formula, symmetry, system, method, remark, result
GaTe, -, sheet, PBE, -, hole mass (harmonic mean over directions) 1.779 m_e; mean in-plane Young's modulus of the sheet 54.13 N/m
ZrHfCl8, P2, -, GLLB-SC, doubtful, hole mass (harmonic mean over directions) 1.992 m_e